DFT results

crystal	symmetry	case	theory	net spin moment [μB/atom]
trigonal TiCrAs2	No. 164	same cell size and shape as CrHfAs2	r²SCAN+rVV10	0.00